1. germanium diarsenide (GeAs2) (space group Pbam, #55): r2SCAN+D3(BJ) electron band mass 0.17 m_0
2. Zn3MgS2Se2 (space group Pm, #6): PBEsol electron band mass 0.15 m_0
3. In4Zn3MgAs4Se4 (space group R3m, #160): r2SCAN electron band mass 0.07 m_0
4. SrAg2Te2 (space group C2/c): HISS electron band mass 0.37 m_0
5. InSbS (space group C2/m, #12), freestanding sheet, 2L: r2SCAN+D4 electron band mass 0.23 m_0
6. VNbLu2O8 (space group C2, #5): MS-PBEl electron band mass 2.90 m_0
7. Y2O2BrI (space group P4mm): HSE12 electron band mass 2.81 m_0
8. CdZn4O5 (space group I-4): WC electron band mass 0.09 m_0
9. In2Al2SSe3 (space group Pm): rev-vdW-DF2 electron band mass 0.24 m_0
10. Sn2Cu2InYS6 (space group C2, #5): optB88-vdW electron band mass 0.57 m_0
11. Sn4SSe7 (space group Cm, #8): HSE06+D3(BJ) (remark: doubtful) electron band mass 0.33 m_0
12. SrGeOSe2 (space group P212121): r2SCAN electron band mass 0.36 m_0